{"formula": "Hg3SnS4", "sg": "Cmmm", "xc": "SevenNet-0 (machine-learned potential)", "remark": "doubtful: it relaxed to a cell whose proportions differ from the given one's by over 8%", "maximum phonon frequency at Γ (simulation cell) [cm⁻¹]": 303.1}
{"formula": "Sn2SiGeO8", "sg": "Immm", "xc": "r2SCAN", "ρ [g/cc]": 6.265, "average distance from each atom to its closest neighbor [Å]": 1.859, "a-axis lattice constant [Å]": 6.002, "lattice parameter b [Å]": 6.352, "c lattice constant [Å]": 6.481, "Ge–neighbour distance averaged over the 6 closest atoms [Å]": 1.919}